Calculations on La on Al's site in alpha-Al2O3 in R-3c (charge +1, spin 1/2, about C1 symmetry, nucleus: Al with 6 O at 1.84 to 1.98 Å, 1.88 Å from the atom with the most spin) with DFT-HSE06 yield a ²⁷Al nuclear quadrupole coupling constant (NQCC) of 1.44 MHz, an asymmetry parameter of the electric-field-gradient (EFG) tensor of 0.75, an atomic spin population (Voronoi partitioning) of -0.005 electrons, a s-projected spin magnetization within the atom's PAW sphere of -0.001 electrons, a p-orbital spin population in the atom's PAW sphere of -0.003 electrons and a d-orbital spin population in the atom's PAW sphere of -0.001 electrons.